Computed values

GGA-PBEsol gives the (11-20) surface of CaMgTe2 in No. 156 (11.8 Å film) a nearest-neighbor distance averaged over all atoms of 2.822 Å, a separation of the film's two opposite outermost atomic planes of 10.17 Å and a smallest interatomic separation of 2.713 Å. Stillinger-Weber (force field) gives CdZn4S4Se in No. 160 a stiffness matrix element C44 of 26.34 GPa. GGA-PBE predicts that the (11-20) surface of Cs6O2ICl in P-6m2 (16.2 Å film) has a γ_surf of 0.06 J m⁻². MACE-MPA-0 (machine-learned potential) gives a neutral Al vacancy (site 1 of 4) in Au4Al5Zn3 in P-42m (24-atom cell, from the pure elements) a defect formation energy of 1.47 eV. r²SCAN predicts that pyrite-type IrO2 has a cell parameter a of 4.902 Å. GGA-PBEsol predicts that HfZrN2 in No. 12 has a smallest interatomic separation of 2.230 Å. GGA-PBEsol gives H_i^0 in Hf2Zr3N5 in No. 12 (30-atom cell, from the pure elements) a defect formation energy of 1.28 eV. r²SCAN+rVV10 gives a sheet of SnPtS2Se2 in C2/m (2 layers) an EA of 4.96 eV.